{"formula": "Mg4Sb2O9(011)", "sg": "P-1", "xc": "r²SCAN", "surface energy γ [J/m^2]": 1.08}
{"formula": "Cu16Fe7ScSn8Se32(001)", "sg": "I-42m", "xc": "r²SCAN", "surface energy γ [J/m^2]": 0.40}
{"formula": "Pb8Sn7TaTe16(11-1)", "sg": "Cm", "xc": "r2SCAN+rVV10", "surface energy γ [J/m^2]": 0.42}
{"formula": "InSb2Te4(0001)", "sg": "R-3m", "xc": "vdW-DF3-opt2", "surface energy γ [J/m^2]": 0.22}
{"formula": "CaPtCu(101)", "sg": "Pnma", "xc": "r2SCAN+rVV10", "surface energy γ [J/m^2]": 1.15}
{"formula": "Zr2AlSi(001)", "sg": "Amm2", "xc": "r²SCAN", "surface energy γ [J/m^2]": 1.89}
{"formula": "Zr4CuP(332)", "sg": "P4/mcc", "xc": "r²SCAN", "surface energy γ [J/m^2]": 1.83}
{"formula": "LaIn3(110)", "sg": "Pm-3m", "xc": "r²SCAN", "surface energy γ [J/m^2]": 0.86}